DFT results

We ran RPBE ΔSCF on r2SCAN+rVV10 geometries on a surface W atom (bonded to 10 W, and to 2 Cl of the adsorbate; 0.1 Å above the adsorbate-free surface's top heavy atom) beside the adsorbed product of the step MoCl3* → MoCl2* + Cl* (earlier: MoCl5 dissociates at its bond to Cl, then the fragment gives Cl to the face) on bare W(110) (coverage 0.88 per nm²) (remark: its lab check passed, but had no case like this; one Cl had left the Mo atom beforehand, which the equation doesn't show; the product may have lower forms) and found that its core-level W 4f7/2 binding energy (from the Fermi level, calibrated to one measured line) is 31.46 eV and its core-level W 4f7/2 binding-energy shift (relative to the substrate's own line) is 0.07 eV.